Simulation summary

compound & case & functional & remark & quadrupole coupling C_Q of ¹⁷O [MHz] \\
\hline
amorphous InGaZnO4 & O atom (bonded to 1 In and 2 Ga; 3.87 Å from the defect) at interstitial H (charge -1; as a hydroxyl; nearest metals Ga at 2.5 Å, Zn at 2.7 Å, In at 3.0 Å, In at 3.2 Å and Zn at 3.6 Å) & HSE06 on r2SCAN geometries & such values missed their lab check; a learned potential made the glass; metals trap two of the electrons, and in HSE06 such forms are almost never as stable as charge +1; includes a lasting rearrangement of the glass & 5.79 \\
a-In-Ga-O (cation ratio In:Ga = 2:1) & O atom (bonded to 2 In and 1 Ga; 2.98 Å from the defect) at an O vacancy holding one H (charge +1; as H on metal; the missing O was bonded to 2 In and 1 Ga; nearest metals In at 1.9 Å, In at 2.1 Å, Ga at 2.6 Å, Ga at 3.1 Å and Ga at 3.3 Å) & LAK on r2SCAN geometries & such values missed their lab check; a learned potential made the glass & 4.58 \\
am-Ga$_2$O$_3$ & O atom (bonded to 3 Ga; 3.98 Å from the defect) at an O vacancy holding one H (charge +1; as H on metal; the missing O was bonded to 3 Ga; nearest metals Ga at 1.7 Å, Ga at 2.0 Å, Ga at 2.0 Å, Ga at 2.9 Å and Ga at 3.1 Å) & LAK on r2SCAN geometries & such values missed their lab check; a learned potential made the glass & 7.16 \\
a-Ga-Zn-O (cation ratio Ga:Zn = 2:1) & O atom (bonded to 2 Ga and 2 Zn at 1.86 to 2.06 Å), melt-quench model no. 2, without defects & r2SCAN with semicore states & such values missed their lab check; a learned potential made the glass; the sign means little, as η is near 1 & -2.53 \\
amorphous In-Ga oxide (In:Ga = 1:1) & O atom (bonded to 1 In and 2 Ga; 3.79 Å from the defect) at an O vacancy holding one H (charge -1; as H on metal; the missing O was bonded to 1 In and 2 Ga; nearest metals Ga at 1.9 Å, Ga at 2.0 Å, In at 2.2 Å, In at 3.1 Å and Ga at 3.2 Å) & LAK on r2SCAN geometries & such values missed their lab check; a learned potential made the glass; it may ionize in a larger cell; metals trap two of the electrons, and in HSE06 such forms are almost never as stable as charge +1 & 4.41 \\
amorphous In-Ga-Zn oxide (In:Ga:Zn = 1:2:1) & O atom (bonded to 2 Ga and 1 Zn at 1.82 to 2.00 Å), defect-free, quenched sample 2 & HSE06 on r2SCAN geometries & such values missed their lab check; a learned potential made the glass & -4.20 \\